First-principles data

ωB97M-V/SMD//B3LYP-D4 run on combined attack of H3PO4(aq) and H3O⁺(aq) that cleaves the Si–N bond in silicon nitride modeled as the cluster Si(NH2)F2-NHSiH3, 3 further explicit waters, etchant at 1 mol/L, its parts already together, associative path (remark: this method missed its lab check) finished: free energy ΔG of the fourth reaction intermediate referenced to infinitely separated reactants (adduct, 25 °C) = -74.3 kJ mol⁻¹, relative Gibbs energy of transition state 5 (Si–N scission, 25 °C, separated reactants = 0) = -21.8 kJ mol⁻¹, ΔG of the product complex vs. separated reactants (25 °C) = -87.2 kJ mol⁻¹
r²SCAN-D4/SMD//B3LYP-D4 run on aqueous Hf(OH)3-OHf(OH)3 + H3PO4 reaction (Hf–O cleavage, HfO2 cluster model), 2 further explicit waters, etchant at 1 mol/L, a path on which the metal first binds the new group (remark: this method missed its lab check; includes the metal's uptake of water; the metal may hold too few waters; forms with a further bridge, which can be much lower, were left out) finished: relative Gibbs energy of intermediate 4 with respect to the separated reactants, with the bond intact and a new group other than water on the metal, at 25 °C = -147.1 kJ mol⁻¹, relative Gibbs energy of transition state 5 (Hf–O scission, 25 °C, separated reactants = 0) = -100.7 kJ mol⁻¹, ΔG of the product complex vs. separated reactants (25 °C) = -106.7 kJ mol⁻¹
ωB97M-V/SMD//B3LYP-D4 run on water-induced rupture of the Ge–Ge bond in the model germanium cluster Ge(OH)3-GeH3 with the aid of H3PO4 in aqueous medium, 3 further explicit waters, etchant at 1 mol/L, associative path (remark: this method missed its lab check) finished: G(INT4) − G(separated reactants), bond broken, new group on the center, 25 °C = 162.2 kJ mol⁻¹, ΔG of the product complex vs. separated reactants (25 °C) = 26.6 kJ mol⁻¹
ωB97M-V/SMD//B3LYP-D4 run on cleavage of the B–N bond between B(NH2)2 and NHB(NH2)2 by HF and H3O⁺ (aq), cluster model of BN, 3 further explicit waters, etchant at 1 mol/L, its parts already together, associative path (remark: this method missed its lab check) finished: free energy ΔG of the fourth reaction intermediate referenced to infinitely separated reactants (adduct, 25 °C) = -81.9 kJ mol⁻¹, relative Gibbs energy of transition state 5 (B–N scission, 25 °C, separated reactants = 0) = -30.8 kJ mol⁻¹, ΔG of the product complex vs. separated reactants (25 °C) = -137.4 kJ mol⁻¹